Computed values

When KHgAs [#186] (in the KSnAs lattice) is calculated with TPSS (remark: doubtful), the density of states within about 0.2 eV of the Fermi energy is 0.450 states/eV per atom.
When BaPbPI [Pmm2] (at 2 GPa) is calculated with DFT (PBE), the unit-cell edge length a is 4.223 Å, the unit-cell parameter b is 5.006 Å, the c-axis length is 8.328 Å, the mass density is 4.739 g/cc, the mean NN distance is 2.934 Å and the shortest P–neighbor distance in the first coordination shell is 2.700 Å.